First-principles data

the reaction HCOOH* → COOH* + H* on Mo(110) precovered with 2.3 acac per nm², 1.75 nm² cell, acac: acetylacetonate; r2SCAN+rVV10//rev-vdW-DF2 (remark: the same calculation in rev-vdW-DF2 missed its lab check on clean surfaces' barriers; the layer has a lower arrangement that the search missed; the saddle is mainly another motion than the bond's breaking; the clean surface's cell may differ in width); energy of the transition state less that on the clean surface, both relative to the gas 0.31 eV
zircon-type ZrSiO₄, La_Zr–La_Zr complex, charge -1, spin 1/2, about Cs symmetry, nucleus: O with 1 Si at 1.61 Å, 1 Zr at 2.09 Å and 1 La at 2.49 Å, 4.53 Å from the atom with the most spin; PBEsol on HSE06 geometries; isotropic ¹⁷O hyperfine coupling a -2.57 MHz; axial ¹⁷O hyperfine coupling b (A∥ = a + 2b) -11.2 MHz; quadrupole coupling eQVzz/h of ¹⁷O -2.74 MHz; net spin on the atom (in its Voronoi cell) 0.069 electrons
α-Al2O3 (R-3c), interstitial C, in its lowest form at each charge; DD-r2SCAN (remark: a doubtful state; not checked against measurements); lowest principal value of the elastic dipole (positive if it expands the crystal) (charge -2, Fermi level at the valence band top) 3.6 eV; middle principal value of the elastic dipole (positive if it expands the crystal) (charge -2, Fermi level at the valence band top) 34.6 eV; highest principal value of the elastic dipole (positive if it expands the crystal) (charge -2, Fermi level at the valence band top) 40.2 eV
HCl-dosed hydroxylated monoclinic HfO₂(-111) slab with 2.3 terminal and 2.3 bridging OH nm⁻² and 0.8 HCl nm⁻², recoil ejection of Cl from the surface, single recoil event of 6.114 eV, outermost Cl knocked outward at 0° to the surface normal, 1 Cl-Hf bond to the substrate, 1.31 nm² supercell at 0 K; r2SCAN molecular dynamics; greatest force pulling the Cl back 1.70 eV/Å; rise of the Cl at the greatest force 0.58 Å; angle of its flight from the normal (as the Cl comes clear) 3 degrees; kinetic energy of its lateral motion (as the Cl comes clear) 0.01 eV; kinetic energy of the slab (as the Cl comes clear) 0.12 eV; largest displacement in the slab (as the Cl comes clear) 0.29 Å